compound & symmetry & functional & vib. free energy (50 K) [meV/atom] & vib. free energy (100 K) [meV/atom] & vib. free energy (200 K) [meV/atom] & vib. free energy (298 K) [meV/atom] & vib. free energy (600 K) [meV/atom] & vib. free energy (1000 K) [meV/atom] \\
\hline
Ca$_{8}$N$_{4}$S & F$\bar{4}$3m & r²SCAN & 45 & 43 & 31 & 9 & -98 & -298 \\
ErS2 & P21/c & r²SCAN & 36 & 33 & 16 & -11 & -136 & -360 \\
hexagonal TlNiF$_{3}$ & P6$_{3}$/mmc & r²SCAN+U & 38 & 34 & 15 & -13 & -142 & -371 \\
orthorhombic Pr$_{2}$SiO$_{4}$Te & - & r²SCAN & 65 & 62 & 49 & 29 & -70 & -256 \\
Sr$_{6}$YFe(BO$_{3}$)$_{6}$ & R$\bar{3}$ & r²SCAN+U & 87 & 86 & 76 & 60 & -21 & -181 \\
tetragonal Ru$_{2}$Si$_{3}$ & - & r²SCAN & 50 & 48 & 37 & 17 & -84 & -275 \\
Y$_{2}$Pd$_{2}$O$_{7}$ & Fd$\bar{3}$m & r²SCAN & 70 & 69 & 61 & 47 & -32 & -193 \\
SrCo2Al9 & P6/mmm & r²SCAN & 46 & 44 & 32 & 11 & -93 & -291 \\
GdZnAsO & P4/nmm & r²SCAN & 37 & 34 & 15 & -13 & -141 & -369 \\
double perovskite Ca$_{2}$InNbO$_{6}$ & - & r²SCAN & 61 & 60 & 50 & 33 & -56 & -231 \\
CsCl-type IrGa & Pm-3m & r²SCAN & 27 & 23 & 3 & -29 & -170 & -416 \\
Ca$_{5}$Pt$_{2}$ & C2/c & r²SCAN & 22 & 16 & -9 & -46 & -203 & -472 \\